Sc₅ZrN₄ (C2/m, monoclinic) | r2SCAN | ρ: 4.38 g/cc | energy relative to competing phases: 69 meV/atom | cohesive energy (E_coh): 6.19 eV atom⁻¹ | density of states at the Fermi level: 0.39 per eV per atom
Ti₈O₂N₃ (R3̄m, rhombohedral) | r2SCAN | ρ: 5.10 g/cc | energy relative to competing phases: 70 meV/atom | cohesive energy (E_coh): 6.23 eV atom⁻¹ | density of states at the Fermi level: 0.58 per eV per atom
DyCoSn (Pnma, orthorhombic) | PBEsol | ρ: 9.73 g/cc | energy relative to competing phases: -3 meV/atom | density of states at the Fermi level: 0.71 per eV per atom
RbLa₂Ag₃Te₈ (Cm, monoclinic) | r2SCAN+rVV10 | ρ: 6.14 g/cc | energy relative to competing phases: 93 meV/atom | cohesive energy (E_coh): 3.59 eV atom⁻¹ | density of states at the Fermi level: 0.26 per eV per atom
Pd8CuSb2 (Immm) | r2SCAN | ρ: 10.86 g/cc | energy relative to competing phases: 15 meV/atom | cohesive energy (E_coh): 4.12 eV atom⁻¹ | density of states at the Fermi level: 0.31 per eV per atom
MoAl₁₂ (Im3̄, cubic) | r2SCAN | ρ: 3.27 g/cc | energy relative to competing phases: 16 meV/atom | cohesive energy (E_coh): 3.86 eV atom⁻¹ | density of states at the Fermi level: 0.27 per eV per atom; vs observed: density = 3.28 g/cm³ (pycnometric)
ordered AlSb₀.₁₂₅As₀.₈₇₅ (F4̄3m, cubic) | r2SCAN+rVV10 | ρ: 3.81 g/cc | energy relative to competing phases: 20 meV/atom | cohesive energy (E_coh): 3.93 eV atom⁻¹
NaCl-type PaC | r2SCAN | ρ: 12.27 g/cc | energy relative to competing phases: -55 meV/atom | cohesive energy (E_coh): 7.52 eV atom⁻¹ | density of states at the Fermi level: 0.76 per eV per atom